clean Ru(0001), (cyclopentadienyl)tris(dimethylamido)hafnium adsorbed on a full inhibitor layer of HCOOH (bound by HCOOH → CHO2* + ½ H2; 7.6 per nm²), 1.57 nm² surface unit cell / transition-state theory on r2SCAN+rVV10 (remark: not checked against measurements; with estimated vibrations) / Arrhenius activation energy of molecular desorption (250 °C): 1.01 eV / log10 of the prefactor of molecular desorption in s⁻¹ (250 °C): 19.1 / log10 of the rate constant of molecular desorption in s⁻¹ (150 °C): 7.1 / log10 of the rate constant of molecular desorption in s⁻¹ (250 °C): 9.4 / log10 of the rate constant of molecular desorption in s⁻¹ (350 °C): 11.0
Si$_{0.5}$Ge$_{0.5}$(100)-(2×1), with one F on each dimer atom, etch step (*Si)2(*SiF)GeF → the surface without it + GeF2(g) (GeF2 leaving, with its neighbour's F), initial bond lengths at one Ge site: Ge–F 1.74 Å, Ge–Si 2.40, 2.41, 2.46 Å, cell area 1.22 nm² / HSE06-D3(BJ)//r2SCAN+rVV10 (remark: r2SCAN+rVV10 missed its lab check on desorption; for the first to leave a perfect terrace; one random arrangement of the alloy; other bonds change too) / reaction energy (to the separated products): 4.46 eV
gas-phase reaction InCl2(OtBu) → InCl2(OH) + Me2C=CH2 / PBE0-D3(BJ) / magnitude of the transition state's imaginary frequency: 1467 cm-1 / C-H distance in the transition state (breaking bond): 1.292 Å / O-C distance in the transition state (breaking bond): 2.085 Å / O-H distance in the transition state (forming bond): 1.329 Å
bare Pd(110), recoil ejection of Pd from the surface, kick along the outward normal to the Pd atom, which has 7 Pd-Pd bonds to the surface and is outermost, 0.86 nm² cell at 0 K / r2SCAN+rVV10 on r2SCAN geometries (remark: the same calculation in r2SCAN missed its lab check on differences between elements' cohesive energies; r2SCAN probably overstates the slab's magnetism) / frozen-atom removal energy (to take neutral Pd far away with every atom frozen): 4.93 eV
Mn at the Σ9 (114)[1-10] symmetric tilt grain boundary in fcc Cu, one solute atom per 1.08 nm² / r2SCAN meta-GGA (remark: this method missed its lab check) / segregation energy from a substitutional site in bulk Cu (negative if bound) (most stable site): -0.29 eV
interstitial H near the interface of Al2O3 on As-terminated In0.5Ga0.5As(001), 1.2 Å into the In0.5Ga0.5As from interface 2, the lower As-terminated (001) face of In0.5Ga0.5As against Al2O3, bonded to 1 As at charge +1, bonded to 1 As at charge -1 / HSE06 hybrid DFT (remark: one site in one model; includes a wider rearrangement of the stack; this method missed its lab check) / effective correlation energy U (charge 0): -0.77 eV
substrate-free HfO$_{2}$ film with a thickness of 6 cation layers, cut parallel to the (001) plane of the polar Pca21 crystal, polar axis ∥ c, HF coverage of 2 per 26 Å² cell on each face, face signs from as-cut P / HSE06 on r2SCAN+rVV10 geometries (remark: not checked against measurements) / energy of the crystal that it was cut from relative to the bulk monoclinic (P21/c) phase: 72.4 meV per cation
rutile TiO$_{2}$ supercell (8 formula units) containing 1 oxygen vacancy and 2 Y substituting for Ti, coherent (101) epitaxy on IrO$_{2}$, most stable of the configurations tested, P1, ideal rutile setting, single-domain state at 0 K, strain held fixed / DFT-LDA (remark: the same calculation in r2SCAN+rVV10 missed its lab check; the rutile cell is partly reconstructed; the cell is polar, so this may be a frozen ferroelectric's response; undoped rutile TiO2 comes out much too soft) / lowest principal static permittivity: 21.7 / middle principal static permittivity: 33.3 / highest principal static permittivity: 57.6
a-GaZnO (Ga:Zn = 1:1), O atom (bonded to 2 Ga and 1 Zn at 1.84 to 2.06 Å), pristine, quenched model 1 / HSE06 on r2SCAN geometries (remark: such values missed their lab check; a learned potential made the glass) / quadrupole coupling C_Q of ¹⁷O: 5.83 MHz
oxygen vacancy in amorphous In–Ga–Zn–O (In:Ga:Zn = 2:1:3), 4-site average, 3 In + 1 Zn around O / HSE06 hybrid DFT (remark: a learned potential made the glass; probably too shallow; leaves out levels buried in the valence band; some of its traps are shallow in r2SCAN, and may ionise in a larger cell) / filled Kohn-Sham defect level relative to the conduction band minimum (charge 0): -0.72 eV
Cl-adsorbed Ag(111) (θ = 4.6 Cl/nm², initially adsorbate-free surface), reaction Cl(g) → Cl(surface), surface unit cell of 0.86 nm² / rev-vdW-DF2//r2SCAN+rVV10 (remark: r2SCAN+rVV10 missed its lab check) / mean reaction energy (from zero up to this coverage): -3.09 eV
the gas-phase dissociative ionization e⁻ + TiCl3(OPh) → TiCl2(OPh) + Cl⁺ + 2 e⁻ / B2GP-PLYP-D3(BJ)//ωB97X-D3(BJ) (remark: not checked against measurements) / thermochemical threshold energy at 0 K: 17.01 eV
a-InGaZnO (In:Ga:Zn = 2:2:1), In atom (bonded to 6 O; 3.58 Å from the defect) at interstitial H (charge -1; as H on metal; nearest metals In at 1.8 Å, In at 2.1 Å, Ga at 3.3 Å, Zn at 3.4 Å and In at 3.6 Å) / r2SCAN meta-GGA (remark: such values missed their lab check, which had only other elements; a learned potential made the glass; usually not the lowest form at this charge) / quadrupole coupling C_Q of ¹¹⁵In: -258 MHz / field-gradient asymmetry η: 0.45
amorphous Al2O3 with 7.2 OH per nm², trimethylgallium adsorbed on a full inhibitor layer of (dimethylamino)trimethylsilane (bound by SiMe3(NMe2) + H* → SiC3H9* + C2H7N; 2.7 per nm²), 1.11 nm² cell / transition-state theory on HSE06-D3(BJ)//r2SCAN+rVV10 (remark: not checked against measurements; one patch of a glass that a learned potential made; the slab has a lower form; with estimated vibrations) / Arrhenius activation energy of molecular desorption (250 °C): 0.56 eV / log10 of the rate constant of molecular desorption in s⁻¹ (150 °C): 9.4 / log10 of the rate constant of molecular desorption in s⁻¹ (250 °C): 10.7 / log10 of the rate constant of molecular desorption in s⁻¹ (350 °C): 11.6
gas-phase formation of WOCl$_{3}$I and AlClI$_{2}$ from WOCl$_{4}$ and AlI$_{3}$ via ligand exchange / CCSD(T)//ωB97X-D3(BJ) (remark: not checked against measurements) / reaction enthalpy at 298 K: -4.8 kJ/mol
Si(111) with each surface Si atom capped by one hydrogen atom, reaction Si-H* + ZrCl4 → Si-ZrCl3* + HCl (ligand exchange on a hydrogen-ended surface), 1.15 nm² surface cell / transition-state theory on r2SCAN+rVV10 (remark: not checked against measurements) / log10 of the rate of crossing the barrier in s⁻¹ (from the gas at 1 Torr, per free site, 100 °C): -20.6 / log10 of the rate of crossing the barrier in s⁻¹ (from the gas at 1 Torr, per free site, 200 °C): -15.9 / log10 of the rate of crossing the barrier in s⁻¹ (from the gas at 1 Torr, per free site, 300 °C): -12.8 / log10 of the rate of crossing the barrier in s⁻¹ (from the gas at 1 Torr, per free site, 400 °C): -10.6 / log10 of the rate constant of crossing the barrier in s⁻¹ (from the adsorbed state, 100 °C): -13.7 / log10 of the rate constant of crossing the barrier in s⁻¹ (from the adsorbed state, 200 °C): -8.2
calcium–rubidium neutral-atom pair in isolation, lowest-lying state found, classical elastic scattering, repulsive part of the interaction, vs. relative kinetic energy / scalar-relativistic CCSD(T) (remark: not checked against measurements) / momentum-transfer cross section (at 100 eV): 4.57 Å² / momentum-transfer cross section (at 300 eV): 2.59 Å² / momentum-transfer cross section (at 1000 eV): 1.24 Å²
amorphous TiO2 with 4.1 OH per nm², reaction Ru(tmm)(CO)3 → Ru(tmm)(CO)2* + CO (Ru(tmm)(CO)3 = tricarbonyl(trimethylenemethane)ruthenium) at a full inhibitor layer of pyridine (bound by pyridine + H* → C5H6N*; 1.4 per nm²), 1.46 nm² cell / HSE06-D3(BJ)//r2SCAN+rVV10 (remark: not checked against measurements; one patch of a glass that a learned potential made; the reference layer relaxed to a lower form; the separated products may be too high) / reaction energy (from the separated reactants to the separated products): 0.48 eV
alpha-quartz SiO$_{2}$, Ag at the Si position (Ag$_{Si}$), charge -2, spin 1/2, about C2 symmetry, nucleus: Si with 4 O at 1.55 to 1.66 Å, 3.34 Å from the atom with the most spin, mean of 2 alike / DD-PBE0 on HSE06 geometries (remark: the isotropic part lacks core polarization) / isotropic ²⁹Si hyperfine coupling a: -2.30 MHz / axial ²⁹Si hyperfine coupling b (A∥ = a + 2b): -0.88 MHz
bare Ge(100), with buckled dimers (p(2×2)), etch step Cl2(g) → 2 Cl (each on 1 Ge) (Cl2 breaking its Cl-Cl bond), 1.28 nm² cell / rev-vdW-DF2//r2SCAN+rVV10 (remark: not checked against measurements) / reaction energy (from the separated reactants to the product): -3.88 eV
Al6 cluster adsorbed on clean MgO(100), putative global minimum, unreacted with the surface / r2SCAN+rVV10 (remark: this method missed its lab check) / binding energy per atom against isolated adatoms (positive if bound): 1.17 eV / energy per atom relative to the bulk metal: 1.09 eV / binding energy per atom against free atoms (positive if bound): 2.65 eV / energy to split into adsorbed clusters of 4 and 2 atoms: 1.09 eV / energy to split into adsorbed clusters of 3 and 3 atoms: 2.06 eV
GaAs [F-43m], compressed along the [100] axis, cell otherwise free to relax / DFT (PBEsol) / true compressive stress (at 12% compressive strain): 6.91 GPa / true compressive stress (at 14% compressive strain): 7.36 GPa / true compressive stress (at 16% compressive strain): 7.55 GPa / true compressive stress (at 18% compressive strain): 7.62 GPa / true compressive stress (at 20% compressive strain): 7.43 GPa
gas-phase reaction TaCl4(OEt) → TaCl4(OH) + C2H4 / r2SCAN-D4//PBE0-D3(BJ) (remark: not checked against measurements) / activation enthalpy at 298 K (one step): 197.1 kJ/mol
zinc-blende BP, interstitial As (As$_{i}$), atoms exchanged with reservoirs of the pure elements / r2SCAN with HSE06 band edges (remark: a lower state may be missing; not converged with the cell's size; not checked against measurements) / formation energy with Fermi level in mid gap: 9.41 eV / most stable charge with Fermi level in mid gap: 0.00 e